{"formula": "MgNaAgSnS4", "sg": "I-4, No. 82", "xc": "DFT-HSE06", "remark": "doubtful: the cell and its end members may not have kept one structure", "energy of mixing from MgAg2SnS4 and MgNa2SnS4 in the I-4 structure [meV/atom]": 12.37}